Simulation summary

We ran PBE on TaMo3As4 (P-6m2) (+1% uniaxial strain along [0001]) and found that its mean strain normal to the load axis is -0.388 %.
When PbSiGe2 (P3m1) (-0.75% uniaxial strain along [0001]) is calculated with r²SCAN, the mean strain normal to the load axis is 0.139 %.
We ran PBE on ordered Ge0.125Si0.875C (P3m1) (-2.25% uniaxial strain along [0001]) and found that its mean strain normal to the load axis is 0.218 %.
When PdNi3 (P4/mmm) (-3.6% uniaxial strain along [110]) is calculated with PBE, the mean strain normal to the load axis is 1.479 %.